- tetragonal (P42/nmc) ZrO2 with Gd on 6.25% of the cation sites and compensating vacancies on 1.56% of the O sites, clamped to the polar phase's (111) plane at -3% biaxial strain, in its own lowest orientation, one quasi-random Zr30Gd2O63 cell: DFT-r2SCAN (remark: the same calculation in r2SCAN+rVV10 missed its lab check; the tetragonal cell is distorted, and is tetragonal only on average) energy relative to the antipolar Pbca film -44.8 meV per formula unit
- Ga-doped tetragonal (P42/nmc) Hf0.5Zr0.5O2 with Ga on 6.25% of cation sites and compensating vacancies on 1.56% of O sites, epitaxial constraint: polar phase (111), biaxial strain -3%, orientation of lowest energy for this phase, 1 SQS, Hf15Zr15Ga2O63: HSE06 on r2SCAN+rVV10 geometries (remark: the same calculation in r2SCAN+rVV10 missed its lab check; the tetragonal cell is distorted, and is tetragonal only on average) energy relative to the antipolar Pbca film -61.6 meV per formula unit
- Al-doped tetragonal (P42/nmc) ZrO2 with Al on 6.25% of cation sites and compensating vacancies on 1.56% of O sites, epitaxial constraint: polar phase (111), biaxial strain -2%, orientation of lowest energy for this phase, 1 SQS, Zr30Al2O63: HSE06 on r2SCAN+rVV10 geometries (remark: the same calculation in r2SCAN+rVV10 missed its lab check) energy relative to the antipolar Pbca film -25.9 meV per formula unit